Within PW91, Hf4AgZnAl6 [C2/m, monoclinic] (sheared by +1.5% between the [010] and [100] axes) is found to have an average DOS within approximately ±0.4 eV of the Fermi level of 0.563 states/eV per atom.